Calculated properties

Formula	Space group	Case	Theory	Remark	Result
UCuC$_2$	P4/nmm, #129	-	MACE-MPA-0 (machine-learned potential)	-	formation energy 0.03 eV atom⁻¹
AlB$_4$N$_2$P$_3$	R3m, #160	-	SOGGA	doubtful: it includes the strain energy of another functional's geometry	formation energy -0.25 eV atom⁻¹
FeWP$_2$	P$\bar{6}$m2, #187	-	PBEsol	-	formation energy -0.51 eV atom⁻¹
AsCl$_3$	R$\bar{3}$, #148	-	GW (G0W0 from PBEsol)	-	calculated minimum direct band gap 6.383 eV
ordered CuI$_{0.75}$Cl$_{0.25}$	P$\bar{4}$3m, #215	-	optB88-vdW	-	hole effective mass m$_h$* harmonically averaged over directions 0.486 m_0
Al$_3$PtAu$_2$	P4/mmm, #123	-	r²SCAN	-	mass per unit volume 11.96 g/cm3; average nearest-neighbor distance 2.698 angstrom; unit cell dimension a 3.137 angstrom; lattice parameter c 9.448 angstrom; average distance from the Al site to the atoms in its nearest-neighbour shell 2.855 angstrom
Y$_2$BiN$_2$	I4/mmm, #139	-	rMS-RPBEl	-	density of electronic states g(E) within roughly 0.2 eV on either side of the Fermi level 0.930 states/eV per atom
CoNiFe$_6$	Cmmm, #65	+4.5% shear, axes [010] and [100]	PBEsol	-	density of electronic states g(E) within roughly 0.2 eV on either side of the Fermi level 0.992 states/eV per atom; spin polarization near E$_F$ -7.14 %; largest local magnetic moment (spin contribution) 2.441 μ_B; strain energy E$_s$ 9.528 meV/atom; tangential stress 6.368 GPa
SbGaO$_2$Se	P4mm, #99	(001)-plane biaxial strain: +0.75%	HSE06	-	E$_{onset}$ (α = 10 μm⁻¹) 2.999 eV; spectral reflectance at 589 nm 24.32 %; n at 589 nm 2.946; imaginary refractive index (589 nm) 0.000; n at 193 nm 1.991; imaginary refractive index (193 nm) 1.915
Zr$_4$Fe$_7$Ge$_6$	Im$\bar{3}$m, #229	(001)-plane biaxial strain: +4.5%	PBEsol	doubtful	density of electronic states g(E) within roughly 0.4 eV on either side of the Fermi level 0.824 states/eV per atom; spin polarization near E$_F$ -27.59 %; largest local magnetic moment (spin contribution) 1.388 μ_B; strain energy E$_s$ 50.76 meV/atom; mean biaxial stress (tension positive) 11.71 GPa
Mo2Co	I4/mcm	-	EAM (force field)	-	G$_H$ 126.9 GPa; polycrystalline Young's modulus (Hill) 326.1 GPa; C11 415.5 GPa; C12 192.5 GPa; C13 169.6 GPa; C33 380.1 GPa
Ni$_6$PtGe$_4$	P3m1, #156	+4.5% shear, axes [11$\bar{2}$0] and [0001]	PET-OMat-S (machine-learned potential)	-	strain energy E$_s$ 2.217 meV/atom; tangential stress 1.226 GPa
MgGeH$_6$	R$\bar{3}$, #148	-	WC	without LO-TO splitting	highest phonon wavenumber at q = 0 (without LO–TO splitting) 1774 1/cm
Rb$_2$PdF$_3$I	Amm2, #38	-	HSE06	-	calculated minimum direct band gap 2.159 eV
ordered ZnSe$_{0.2}$Te$_{0.8}$	I$\bar{4}$, #82	-	Stillinger-Weber (force field)	-	mean atomic volume 27.2 Å³/atom
Ti5S4Se6	Cm	Cm order with 47% unlike pairs	r2SCAN+D3(BJ)	-	formation energy -1.42 eV atom⁻¹